Compound & Case & Functional & Remark & Core-level O 1s binding-energy shift (relative to the mean line 3 to 5.5 Å from the metal in the monoclinic HfO2(010) without the defect) [eV] \\
\hline
monoclinic HfO2(010) sandwiched between W(110) electrodes with 5.6 additional O atoms/nm² & O atom (bonded to 4 Hf at 2.10 to 2.22 Å; 3.2 Å from the defect's centre; 4.3 Å into the monoclinic HfO2(010) from the electrode's outer plane) at interstitial O (1.5 Å into the monoclinic HfO2(010) from the electrode's outer plane) in a stack & r2SCAN ΔSCF & atoms' shifts narrowly missed their lab check; one small model of the interface; the shift's zero is unsure by a few tenths of an eV & 0.43 \\